Crystal & Symmetry & Case & Method & Result \\
\hline
Sr3Zn & P4/mmm & - & r2SCAN+rVV10 & atomic volume 41 Å^3/atom \\
Cu2CdSiTe2S2 & C2 & (100)-oriented surface & DFT (r2SCAN) & VBM depth below vacuum 4.9 eV \\